[PBEsol + transition-state theory with r²SCAN vibrations] AlNi in Pm-3m, Al_Ni-V_Ni pair (remark: the same calculation in r2SCAN missed its lab check on diffusion in compounds): log10 of the defect diffusion coefficient in cm²/s at 300 °C = -22.1